{"formula": "rhombohedral InBPSb", "sg": "R3m, #160", "xc": "PET-OMat-S (machine-learned potential)", "volume [Å³ per atom]": 22}
{"formula": "tetragonal niobium monophosphide", "sg": "I41md, #109", "case": "under an applied pressure of 6 GPa", "xc": "r²SCAN", "volume [Å³ per atom]": 15}